DFT results

formula, symmetry, method, formation energy from the elements [eV/atom]
Cs2NiW3O12, "R32, no. 155", r2SCAN, -2.11
Sc6InGa, "P-6m2, no. 187", r2SCAN, -0.37